DFT results

1. clean tungsten (110) surface, WOCl4 adsorbed on a full inhibitor layer of (dimethylamino)trimethylsilane (bound by SiMe3(NMe2) → SiC5H14N* + ½ H2; 2.0 per nm²), less one molecule per cell,, surface cell area 1.48 nm²: rev-vdW-DF2//r²SCAN+rVV10 (remark: not checked against measurements) ΔE_ads for the molecularly adsorbed state (negative = stable) -4.17 eV
2. clean (100) surface of TiN, reaction Co(CO)3(NO) → O* + C3CoNO3* at a full inhibitor layer of butanethiol (bound by BuSH → C4H9S* + ½ H2; 5.6 per nm²), 1.78 nm² slab cell, gas phase at 10 Pa: transition-state theory on rev-vdW-DF2//r²SCAN+rVV10 (remark: not checked against measurements; a higher saddle may lie on the way; an unconfirmed saddle; the inhibitors move aside, over an unknown barrier; the reference layer relaxed to a lower form; with estimated vibrations) log10 of the backward rate constant (s⁻¹) at 250 °C -0.4, log10 of the reaction probability at 250 °C -32.5